First-principles data

At the HSE level, a (11-20)-oriented surface of O$_{2}$SnV (R-3m, no. 166) (film thickness 4.6 Å) (remark: doubtful: it includes the strain energy of another functional's geometry) shows an E$_{surf}$ of 1.10 J m⁻².

According to GAM, a (101)-oriented surface of Ag$_{2}$HgI$_{4}$ (I-42m, no. 121) (film thickness 11.3 Å) (remark: doubtful: it includes the strain energy of another functional's geometry) has an E$_{surf}$ of 0.09 J m⁻².

At the optB88-vdW level, the (001) surface of CaO2 (Immm) (9.1 Å film) shows an E$_{surf}$ of 0.97 J m⁻².

According to LDA, a (11-20)-oriented surface of CaSSeY (R3m, no. 160) (film thickness 5.9 Å) (remark: doubtful: it includes the strain energy of another functional's geometry) has an E$_{surf}$ of 1.19 J m⁻².

According to MACE-MPA-0 (machine-learned potential), a (100)-oriented surface of CoRuSc$_{4}$ (I422, no. 97) (film thickness 9.4 Å) has an E$_{surf}$ of 1.08 J m⁻².

At the r²SCAN level, a (010)-oriented surface of Mo$_{3}$Ta$_{3}$W$_{2}$ (Immm, no. 71) (film thickness 6.7 Å) shows an E$_{surf}$ of 3.22 J m⁻².

According to r²SCAN, a (0001)-oriented surface of Ag$_{6}$Al (R-3, no. 148) (film thickness 7.0 Å) has an E$_{surf}$ of 0.93 J m⁻².

According to HISS, a (11-20)-oriented surface of Au$_{4}$BaLa (P6/mmm, no. 191) (film thickness 9.5 Å) (remark: doubtful: it includes the strain energy of another functional's geometry) has an E$_{surf}$ of 0.82 J m⁻².

According to r²SCAN, a (100)-oriented surface of Ge$_{2}$NbSi$_{2}$W (C2/m, no. 12) (film thickness 4.1 Å) has an E$_{surf}$ of 1.69 J m⁻².

At the r²SCAN level, a (110)-oriented surface of COTi$_{4}$ (I4$_{1}$md, no. 109) (film thickness 9.9 Å) shows an E$_{surf}$ of 2.85 J m⁻².

According to GGA-PBEsol, the (100) surface of Pb7S3Se4 (C2/m) (8.6 Å film) has an E$_{surf}$ of 0.47 J m⁻².

At the GGA-PBEsol level, a (100)-oriented surface of Ag$_{4}$Al$_{2}$La (I4/mmm, no. 139) (film thickness 3.5 Å) shows an E$_{surf}$ of 1.28 J m⁻².